At the DFT (LDA) level, zinc telluride (#181) (+2.25% equibiaxial strain in (0001)) shows a lowest optical phonon frequency at Γ (imaginary shown as negative) of 42.31 1/cm.